r2SCAN+rVV10 gives Sr2YZrAs4 (No. 10) an elastic modulus c46 of 21.6 GPa.